First-principles data

crystal	case	theory	remark	reaction energy at infinite separation of both reactants and products [eV]
GaF3(01-12) at its fivefold site	ligand transfer F* + HCl → Cl* + HF, which hands Cl to a top Ga atom (originally bonded to 5 F), 2.01 nm² cell	HSE06-D3(BJ)//r²SCAN+rVV10	not checked against measurements; the ligand ends on another atom	-0.31